Calculated properties

KHBr₂ (P6₃/mmc) by PBEsol → elastic Debye temperature 90.10 K
Zr4HfWPd2Si8 (Cm) by SevenNet-0 (machine-learned potential) (remark: doubtful: it relaxed to a cell whose proportions differ from the given one's by over 8%) → elastic Debye temperature 298.8 K